* magnesium cobalt oxide (MgCoO₃) in R-3, no. 148, (10-11) slab, 8.1 Å film: r2SCAN+rVV10 VBM depth below vacuum 5.05 eV
* zirconium tin sulfide (ZrSn₄S₁₀) in C2/m, no. 12, freestanding sheet, 1 layer: HISS VBM depth below vacuum 7.74 eV
* (11-20)-oriented Cd1 In4 P4 Se1 surface in R3m, no. 160, 8.4 Å film: HSE12 VBM depth below vacuum 5.88 eV
* (110)-oriented Si1 Sn1 surface in Pnnm, no. 58, 9.8 Å film, hydrogen-capped: HSE06 VBM depth below vacuum 5.08 eV
* YRuO3 in Pnma, (100) surface, 8.7 Å film: r²SCAN VBM depth below vacuum 4.29 eV
* Rb₂UO₄ (rubidium uranate) in I4/mmm, no. 139, (100) slab, 8.7 Å film: r²SCAN VBM depth below vacuum 3.80 eV
* (010)-oriented Pb4 Se4 Sn1 Te1 surface in Cm, no. 8, 4.3 Å film: HSE06 VBM depth below vacuum 4.97 eV
* S5 Te1 Zr3 in P31m, no. 157, freestanding sheet, 2 layers: rVV10 (remark: doubtful) VBM depth below vacuum 6.00 eV
* In5GaTeSe5 in Cm, sheet, 2 layers: rVV10 (remark: doubtful) VBM depth below vacuum 5.52 eV
* indium bismuth sulfide (InBiS) in C2/m, no. 12, freestanding sheet, 5 layers: vdW-DF-cx VBM depth below vacuum 4.87 eV
* InAlS3 in Cmc21, sheet, 1 layer: r2SCAN+rVV10 VBM depth below vacuum 7.24 eV
* cesium silver gallium chloride (Cs₂AgGaCl₆) in Fm-3m, no. 225, (110) slab, 14.3 Å film: LDA VBM depth below vacuum 6.67 eV
* Cd2ZnSe3, (110) film, about 8 Å thick ({21-30} on the underlying hexagonal axes), with Te for the outermost Se: LDA VBM depth below vacuum 5.87 eV
* AgNbSe3 in Cmcm, (100) surface, 3.5 Å film: HSE06 VBM depth below vacuum 6.33 eV
* Ge1 Sb4 Sn1 Te8 in C2/m, no. 12, freestanding sheet, 1 layer: r2SCAN+rVV10 VBM depth below vacuum 4.80 eV
* Ga5PAs3Sb in R3m, (11-20) surface, 8.1 Å film: HSE06 VBM depth below vacuum 5.31 eV